Computed values

* rhombohedral Sr₇Sn(BO₃)₆ (space group R-3): DFT (r2SCAN) mean Bader charge (Sr) 1.66 e, mean Bader charge (Sn) 2.61 e, mean Bader charge (B) 2.39 e, mean Bader charge (O) -1.59 e
* Pd5PtAg6 (space group Immm): DFT (r2SCAN) mean Bader charge (Pd) -0.12 e, mean Bader charge (Pt) -0.36 e, mean Bader charge (Ag) 0.16 e
* orthorhombic Sc₂RhCu (space group Pmma): DFT (r2SCAN) mean Bader charge (Sc) 1.54 e, mean Bader charge (Rh) -1.75 e, mean Bader charge (Cu) -1.33 e
* tetragonal Ba₂SrMgO (space group P4/mmm): r2SCAN+rVV10 mean Bader charge (Ba) 0.97 e, mean Bader charge (Sr) 1.16 e, mean Bader charge (Mg) -1.57 e, mean Bader charge (O) -1.53 e
* cubic Au₃VTe₄ (space group P-43m): r2SCAN+rVV10 mean Bader charge (Au) -0.38 e, mean Bader charge (V) 1.20 e, mean Bader charge (Te) -0.01 e
* triclinic VI₂·2H₂O (space group P-1): r2SCAN+U+rVV10 mean Bader charge (V) 1.37 e, mean Bader charge (O) -1.25 e, mean Bader charge (H) 0.60 e, mean Bader charge (I) -0.64 e
* rhombohedral CuInTi₄Se₈ (space group R3m): DFT (r2SCAN) mean Bader charge (Cu) 0.48 e, mean Bader charge (In) 1.14 e, mean Bader charge (Ti) 1.60 e, mean Bader charge (Se) -1.00 e
* ZrTi2Pt4Sb4 (space group I-42m): DFT (r2SCAN) mean Bader charge (Zr) 1.76 e, mean Bader charge (Ti) 1.56 e, mean Bader charge (Pt) -1.42 e, mean Bader charge (Sb) 0.20 e